Calculated properties

[r²SCAN+rVV10 with HSE06 band edges] zinc blende gallium antimonide (F-43m, no. 216), interstitial iron (Fe_i) (remark: a lower state may be missing; a further charge may be stable): highest stable charge = 1 e, lowest stable charge = 0.00 e
[DD-RSH-CAM] Zn4SeS3 (P-43m, no. 215), silicon-on-zinc substitution (Si_Zn), ordered alloy: highest stable charge = 2 e
[r²SCAN with HSE06 band edges] GaAl3P4 (P-43m, no. 215), ruthenium-on-aluminum substitution (Ru_Al), ordered alloy: highest stable charge = 1 e
[HSE06 hybrid DFT] MgZn7Se8 (F-43m), Pb on Mg's site, an ordered alloy (remark: a further charge may be stable): highest stable charge = 2 e, lowest stable charge = 0.00 e
[DD-RSH-CAM] InAl3P4 (P-43m, no. 215), iridium-on-aluminum substitution (Ir_Al), ordered alloy: highest stable charge = 2 e
[r²SCAN+rVV10 with HSE06 band edges] GaAlSb2 (P-4m2), Zr on Al's site, an ordered alloy (remark: this method missed its lab check): highest stable charge = 1 e, lowest stable charge = 0.00 e
[r²SCAN with HSE06 band edges] Al7BN8 (Cm, no. 8), palladium-on-aluminum substitution (Pd_Al), ordered compound, not a random alloy, Wyckoff site 4b, 4 × N at d_avg = 1.90 Å: highest stable charge = 3 e, lowest stable charge = -3 e
[r²SCAN+rVV10 with HSE06 band edges] BiSbTe3 (P2/m, no. 10), interstitial lithium (Li_i), ordered alloy (remark: a lower state may be missing; this method missed its lab check): highest stable charge = 1 e, lowest stable charge = 0.00 e
[r²SCAN+rVV10 with HSE06 band edges] monoclinic arsenic triselenide, nickel-on-arsenic substitution (Ni_As), Wyckoff position 4e, coordinated by 3 Se at 2.42 Å on average (remark: a further charge may be stable; this method missed its lab check): highest stable charge = 1 e